DFT results

r2SCAN+rVV10 run on monoclinic Cs3AlTe3 (space group P2_1/c, #14) finished: density = 4.33 g/cm³, energy above competing phases = -68 meV/atom, cohesive energy = 3.12 eV/atom
r2SCAN+rVV10 run on TlInCl6 (space group C2) finished: density = 4.09 g/cm³, energy above competing phases = 1 meV/atom, cohesive energy = 2.81 eV/atom
r2SCAN meta-GGA run on orthorhombic TaIr (space group Pmma, #51) finished: density = 19.54 g/cm³, energy above competing phases = 10 meV/atom, cohesive energy = 8.18 eV/atom, states at Fermi level = 0.70 per eV per atom
DFT (PBE) run on tetragonal Rh2AlH2 (space group I4/mmm, #139) finished: density = 8.18 g/cm³, energy above competing phases = 16 meV/atom, cohesive energy = 4.30 eV/atom, states at Fermi level = 0.32 per eV per atom
vdW-DF3-opt2 run on rhombohedral La2PCl2 (space group R-3m, #166) finished: density = 4.44 g/cm³, states at Fermi level = 0.344 per eV per atom
r2SCAN meta-GGA run on tetragonal MgPdZn2 (space group I4/mmm, #139) finished: density = 7.35 g/cm³, energy above competing phases = 19 meV/atom, cohesive energy = 2.62 eV/atom, states at Fermi level = 0.20 per eV per atom
r2SCAN meta-GGA run on tetragonal SrNiGa3 (space group I4mm, #107) finished: density = 6.16 g/cm³, cohesive energy = 3.45 eV/atom, states at Fermi level = 0.48 per eV per atom
r2SCAN+rVV10 run on rhombohedral GeClF3 (space group R3m, #160) finished: density = 2.82 g/cm³, energy above competing phases = 38 meV/atom, cohesive energy = 3.79 eV/atom
r2SCAN meta-GGA run on Ba3Tm2O5Cl2 (space group I4/mmm) finished: density = 6.33 g/cm³, energy above competing phases = -8 meV/atom
r2SCAN+rVV10 run on tetragonal La2ThTe3 (space group I4/mmm, #139) finished: density = 7.54 g/cm³, energy above competing phases = 36 meV/atom, cohesive energy = 5.34 eV/atom, states at Fermi level = 0.73 per eV per atom
r2SCAN+rVV10 run on rhombohedral K3ScBr6 (space group R-3, #148) finished: density = 3.08 g/cm³, energy above competing phases = 31 meV/atom, cohesive energy = 3.55 eV/atom
r2SCAN meta-GGA run on KBiTe2 (space group R-3m) finished: density = 5.61 g/cm³, cohesive energy = 2.65 eV/atom
r2SCAN meta-GGA run on Mg2CuIn (space group P4/mmm) finished: density = 5.01 g/cm³, cohesive energy = 2.52 eV/atom, states at Fermi level = 0.329 per eV per atom
r2SCAN+rVV10 run on tetragonal Mg(NH2)2 (space group I-42d, #122) finished: density = 1.37 g/cm³, energy above competing phases = 17 meV/atom, cohesive energy = 3.56 eV/atom [expt.: Mg(NH2)2 (I41/acd): density 1.39 g/cm³ (298 K)]
r2SCAN meta-GGA run on orthorhombic RhAuZn2 (space group Pmmm, #47) finished: density = 12.43 g/cm³, energy above competing phases = 23 meV/atom, cohesive energy = 3.33 eV/atom, states at Fermi level = 0.28 per eV per atom
DFT (PBE) run on hexagonal iridium monosilicide (space group P6_3/mmc, #194) finished: density = 12.00 g/cm³, energy above competing phases = 150 meV/atom, cohesive energy = 6.48 eV/atom, states at Fermi level = 0.36 per eV per atom [expt.: IrSi (MnP type, Pnma): density 13.067 g/cm³ (X-ray density)]
r2SCAN meta-GGA run on tetragonal LiGaSi2N4 (space group I-42m, #121) finished: density = 4.02 g/cm³, energy above competing phases = 95 meV/atom, cohesive energy = 5.17 eV/atom
r2SCAN+rVV10 run on rhombohedral magnesium hydroxide (space group R-3m, #166) finished: density = 2.36 g/cm³, energy above competing phases = 15 meV/atom, cohesive energy = 4.33 eV/atom [expt.: Mg(OH)2 (P-3m1): cohesive energy 2007 kJ/mol (standard enthalpy of atomisation); Mg(OH)2 (brucite, P-3m1): density 2.4 g/cm³]
r2SCAN meta-GGA run on LuIrIn (space group Pnma) finished: density = 13.06 g/cm³, energy above competing phases = -21 meV/atom, cohesive energy = 5.41 eV/atom, states at Fermi level = 0.40 per eV per atom
r2SCAN+rVV10 run on monoclinic BaSbS3 (space group P2_1/c, #14) finished: density = 4.34 g/cm³, cohesive energy = 4.02 eV/atom
r2SCAN meta-GGA run on monoclinic Pr2FeCoSi6 (space group Cm, #8) finished: density = 5.69 g/cm³, energy above competing phases = 41 meV/atom, states at Fermi level = 0.32 per eV per atom
r2SCAN+rVV10 run on SnP (space group I4mm) finished: density = 5.63 g/cm³, cohesive energy = 3.55 eV/atom, states at Fermi level = 0.24 per eV per atom [expt.: density 5.68 g/cm³ (GeP type, tetragonal, high-pressure phase quenched to ambient, powder X-ray diffraction)]
r2SCAN+rVV10 run on tetragonal La2RuIr (space group I4/mmm, #139), no spin finished: density = 10.64 g/cm³, cohesive energy = 5.99 eV/atom, states at Fermi level = 0.481 per eV per atom
r2SCAN meta-GGA run on rhombohedral NaBaH3 (space group R-3c, #167) finished: density = 3.44 g/cm³, energy above competing phases = 23 meV/atom, cohesive energy = 2.50 eV/atom
r2SCAN meta-GGA run on tetragonal Ti5AlSb2 (space group I4/mcm, #140) finished: density = 5.95 g/cm³, energy above competing phases = -33 meV/atom, cohesive energy = 4.58 eV/atom, states at Fermi level = 0.69 per eV per atom
r2SCAN meta-GGA run on orthorhombic LiAlGeO4 (space group Imma, #74) finished: density = 4.46 g/cm³, cohesive energy = 5.33 eV/atom
r2SCAN meta-GGA run on RaIr2Si2 (space group I4/mmm) finished: density = 10.21 g/cm³, energy above competing phases = 46 meV/atom, cohesive energy = 5.83 eV/atom, states at Fermi level = 0.24 per eV per atom
r2SCAN+rVV10 run on cubic Hf3SnB (space group Pm-3m, #221) finished: density = 11.68 g/cm³, energy above competing phases = 132 meV/atom, cohesive energy = 6.43 eV/atom, states at Fermi level = 0.45 per eV per atom
r2SCAN+rVV10 run on trigonal Cs3I2Cl (space group P-3m1, #164) finished: density = 4.42 g/cm³, energy above competing phases = 38 meV/atom, cohesive energy = 3.04 eV/atom
r2SCAN meta-GGA run on LiSnP3O9 (space group P-1) finished: density = 3.39 g/cm³, energy above competing phases = 19 meV/atom, cohesive energy = 5.13 eV/atom
r2SCAN meta-GGA run on rhombohedral Rb2GeTeO6 (space group R3, #146) finished: density = 5.01 g/cm³, cohesive energy = 4.07 eV/atom
r2SCAN+rVV10 run on ZrSiO4 (space group I41/amd) finished: density = 4.66 g/cm³, energy above competing phases = -51 meV/atom, cohesive energy = 7.18 eV/atom [expt.: density 4.6 g/cm³ (zircon, pycnometry)]